Computed values

## Lu$_6$AuCd in Pm$\bar{3}$, No. 200
AM05 results
average DOS within approximately ±0.2 eV of the Fermi level: 1.294 states/eV per atom